First-principles data

crystal	case	theory	length of the bond between Ce and the carboxyl O of the ligand [Å]	shortest Ce–OH2 bond length [Å]	maximum Ce–O(water) bond length [Å]
aqueous [Ce(C4H4O4)(H2O)8]⁺	capped square antiprismatic, doublet, ligand bound by 1 carboxyl O; ligand, in any protonation state: succinate	B3LYP-D4/C-PCM with no outer waters	2.431	2.602	2.654